Calculated properties

When the aqueous cleavage of the Si-O bond of Si(OH)3-OAl(OH)3⁻ (a cluster model of a silicate of Al) by OH⁻ (3 further explicit waters, etchant at 1 mol/L, associative path) is calculated with ωB97M-V/SMD//B3LYP-D4 (remark: this method missed its lab check; continuum solvation is poor at so high a charge; includes the metal's uptake of water; the metal may hold too few waters; forms with a further bridge, which can be much lower, were left out), the electronic energy ΔE of intermediate 2 (adduct) referenced to the free reactants is -44.5 kJ/mol and the electronic energy of TS3 (Si-O bond cleavage) relative to the separated reactants is -29.5 kJ/mol.